Ba3ZnON2 (P4/mmm); HSE06+SOC; Seebeck coefficient at zero doping and T = 600 K: -316 uV/K; Seebeck coefficient at zero doping and T = 900 K: -225 uV/K
Sr2Mn3O8 (C2/m), at 600 K; r2SCAN+U; phonon frequency below which 50% of the heat is carried for a grain size of 100 nm: 86 cm-1; phonon frequency below which 90% of the heat is carried for a grain size of 100 nm: 263 cm-1
C6H4BrCu2N5 (Cc), p-type carriers; r2SCAN+SOC (remark: The undoped crystal's own electrons and holes change the coefficient by 10 μV/K or more up to 10¹⁸ per cm³ at 900 K, and the second set's often at heavier doping and lower temperature too. Those values hang on the gap, and on giving electrons and holes the same relaxation time. r2SCAN usually makes a gap too narrow. HSE06 gives these bands a gap of 2.37 eV; The holes are so heavy that they may hop rather than move in bands, which the calculation assumes); S (600 K, doping 1e+18 cm⁻³): 741 uV/K; S (600 K, doping 1e+19 cm⁻³): 542 uV/K; S (600 K, doping 1e+20 cm⁻³): 344 uV/K; S (600 K, doping 1e+21 cm⁻³): 150 uV/K
La7Ni3 (P63mc); DFT-r2SCAN; ħΩ_p: 1.8 eV; square root of the mean-square Fermi velocity: 0.20 ×10⁶ m/s; D(E_F) including both spins: 0.90 per eV per atom; electron-phonon interaction constant λ_el-ph: 1.17; λ_tr: 1.15; phonon energy ħω where cumulative λ_tr(ω) reaches λ_tr/2: 6.8 meV
ZnAl4As4Se (R3m), conduction electrons; HSE06+SOC; peak relaxation-time-normalized power factor at 300 K: 8.9 ×10¹⁰ W/(m K² s); peak relaxation-time-normalized power factor at 600 K: 22 ×10¹⁰ W/(m K² s); peak relaxation-time-normalized power factor at 900 K: 36 ×10¹⁰ W/(m K² s)
BaSrCuO3 (C2/m); DFT-r2SCAN; Ba a-axis RMS displacement at 298 K: 0.075 Å; r.m.s. amplitude of vibration of barium parallel to the b axis at 298 K: 0.081 Å; root mean square atomic displacement (Ba, ∥ c, 298 K): 0.080 Å; Sr a-axis RMS displacement at 298 K: 0.074 Å; r.m.s. amplitude of vibration of strontium parallel to the b axis at 298 K: 0.080 Å; root mean square atomic displacement (Sr, ∥ c, 298 K): 0.079 Å
ordered ZnSe0.5S0.5 (P3m1); DFT-r2SCAN; root mean square atomic displacement (Zn, ∥ c, 298 K): 0.106 Å; u_rms of Zn perpendicular to c at 298 K: 0.108 Å; root mean square atomic displacement (Se, ∥ c, 298 K): 0.090 Å; u_rms of Se perpendicular to c at 298 K: 0.095 Å; root mean square atomic displacement (S, ∥ c, 298 K): 0.091 Å; u_rms of S perpendicular to c at 298 K: 0.092 Å
SmMg2H7 (P41212), at a temperature of 300 K; DFT-r2SCAN; intragranular κ_lat along the a axis (grain size 100 nm): 1.8 W m-1 K-1; lattice thermal conductivity along the b axis within a single 100 nm grain: 1.8 W m-1 K-1; c-axis lattice thermal conductivity of a single 100 nm grain: 1.9 W m-1 K-1
ZrTi2O6 (Cm), p-type carriers; r2SCAN+SOC; S (900 K, doping 1e+18 cm⁻³): 880 uV/K; S (900 K, doping 1e+19 cm⁻³): 682 uV/K; S (900 K, doping 1e+20 cm⁻³): 484 uV/K; S (900 K, doping 1e+21 cm⁻³): 286 uV/K
ordered Mg0.2Cd0.8O (I4/m), conduction electrons; r2SCAN+SOC (remark: The undoped crystal's own electrons and holes change the coefficient by 10 μV/K or more up to 10¹⁸ per cm³ at 600 K and up to 10¹⁹ at 900 K, and the second set's often at heavier doping and lower temperature too. Those values hang on the gap, and on giving electrons and holes the same relaxation time. r2SCAN usually makes a gap too narrow. HSE06 gives these bands a gap of 1.33 eV); S (300 K, doping 1e+18 cm⁻³): -277 uV/K; S (300 K, doping 1e+19 cm⁻³): -110 uV/K; S (300 K, doping 1e+20 cm⁻³): -29 uV/K
silver antimonate (AgSbO3) (Fd-3m), p-type carriers; HSE06+SOC (remark: The holes are so heavy that they may hop rather than move in bands, which the calculation assumes); S (600 K, doping 1e+18 cm⁻³): 876 uV/K; S (600 K, doping 1e+19 cm⁻³): 678 uV/K; S (600 K, doping 1e+20 cm⁻³): 480 uV/K; S (600 K, doping 1e+21 cm⁻³): 284 uV/K
LaAgGa2Al4 (P4/mmm); DFT-r2SCAN; Drude plasma frequency in the a direction: 4.1 eV; ω_p (E ∥ c): 3.2 eV